HSE06 predicts that Cd3S2Te (Cm) (chemically ordered, P1) has a density of 5.127 g/cm³, a mean distance to the nearest neighbour of 2.596 Å, a lattice constant a of 7.481 Å, a lattice constant b of 12.97 Å, a lattice constant c of 7.489 Å and a β of the conventional cell of 109.4 °. WC predicts that GeSe2 (P3121) (remark: doubtful: the cell is unstable against strain in DFT) has an elastic constant C11 of 21.30 GPa, an elastic constant C12 of 28.52 GPa, an elastic constant C13 of 8.61 GPa, an elastic constant C33 of 91.00 GPa and an elastic constant C44 of 13.93 GPa. DD-RSH-CAM gives AlSBr (P21/m) (on the lattice of AlSCl) a calculated band gap of 4.82 eV. r2SCAN predicts that UPd5Al2 (I4/mmm) (biaxial ε_∥ = +0.75%, (110) plane) has a density of states within about 0.2 eV of the Fermi level of 0.502 states/eV per atom, a spin polarisation near the Fermi level of 58.89 % and a largest spin moment on one atom of 2.255 μB. r²SCAN+rVV10 gives Mn2GeCl6 (C2/m) a density of 3.095 g/cm³, a mean distance to the nearest neighbour of 2.545 Å, a lattice constant a of 15.85 Å, a lattice constant b of 3.724 Å, a lattice constant c of 7.301 Å and a β of the conventional cell of 100.2 °. HSE06+D3 gives AsS2 (C2/m) a density of 3.699 g/cm³, a mean distance to the nearest neighbour of 2.155 Å, a lattice constant a of 13.23 Å, a lattice constant b of 3.681 Å, a lattice constant c of 5.373 Å and a β of the conventional cell of 107.5 °. WC gives Cd3Mg2Te5 (R3m) a volume of 34.2 Å³/atom. HISS predicts that 3R-CuInO2 (+3% shear deformation between [1-100] and [11-20]) has a mean electron effective mass of 0.48 m_e. PET-MAD-S 1.6 (machine-learned potential) predicts that Y3Ru2In (P4/mmm) (+2% strain along [100], no Poisson relaxation) has an energy relative to the unstrained cell of 4.885 meV/atom and a uniaxial stress, positive in tension of 3.478 GPa. Experiment gives PbSe (clausthalite, Fm-3m) a density of 8.1 g/cm³ (288 K). rev-vdW-DF2 predicts that PbSe (P63mc) has a density of 7.433 g/cm³, a mean distance to the nearest neighbour of 2.830 Å, a lattice constant a of 4.157 Å, a lattice constant c of 17.09 Å and a mean distance from the Pb site to its 3 nearest neighbours of 2.830 Å. HSE06@PBE predicts that In4TeSe2S (P3m1) has a calculated band gap of 0.84 eV. SevenNet-0 (machine-learned potential) gives BaRuO4 (I41/a) (remark: not the ground state) a shear modulus (Hill average) of 17.95 GPa, a Young's modulus (Hill average) of 48.50 GPa, an elastic constant C11 of 76.33 GPa, an elastic constant C12 of 49.96 GPa, an elastic constant C13 of 41.66 GPa and an elastic constant C33 of 71.25 GPa. PBEsol gives W2CoPd4Cu (P4/mmm) a density of states within about 0.2 eV of the Fermi level of 1.362 states/eV per atom, a spin polarisation near the Fermi level of 14.30 % and a largest spin moment on one atom of 0.903 μB. r²SCAN+D3(BJ) predicts that Nb2Sn2S7Se (P3m1) has a calculated band gap of 0.00 eV. SevenNet-0 (machine-learned potential) gives Sr2IrCoSi2 (P-4m2) (remark: doubtful: it relaxed to a cell whose proportions differ from the given one's by over 8%) a shear modulus (Hill average) of 21.82 GPa, a Young's modulus (Hill average) of 55.57 GPa, an elastic constant C11 of 109.9 GPa, an elastic constant C12 of 39.52 GPa, an elastic constant C13 of 27.21 GPa and an elastic constant C33 of 33.33 GPa. HSE06 predicts that B11 TiAu (biaxial ε_∥ = +3%, (110) plane) has a density of states within about 0.2 eV of the Fermi level of 0.405 states/eV per atom and a mean Fermi velocity of 5.692 10⁵ m/s. SOGGA11 predicts that Sr3MgFe2O9 (P-3m1) (-3% biaxial strain in the (0001) plane) has a hole mass (harmonic mean over directions) of 1.297 m_e and a largest spin moment on one atom of 2.142 μB. vdW-DF2 predicts that MgZnSiAl2 (I4mm) has a calculated band gap of 0.00 eV. r2SCAN predicts that SnGe6Se3S2Te2 (Imm2) (at 2 GPa) has a volume of 23.5 Å³/atom. mTASK predicts that Ti5Ta (P-62m) has a density of states within about 0.2 eV of the Fermi level of 1.173 states/eV per atom. r2SCAN gives MgYPd (Pnma) a volume of 21.6 Å³/atom. HSE06 gives Ce2O2Cl5 (Cmmm) a density of states within about 0.2 eV of the Fermi level of 0.406 states/eV per atom. PET-OMAD-S (machine-learned potential) predicts that BaZn2As2 (P-3m1) (+1% biaxial strain in the (0001) plane) has an energy relative to the unstrained cell of 1.484 meV/atom and a mean in-plane stress, positive in tension of 1.000 GPa. r2SCAN predicts that Ge3SnHf2O9 (P4/mmm) (at 1.5 gigapascals) has a hole mass (harmonic mean over directions) of 1.654 m_e.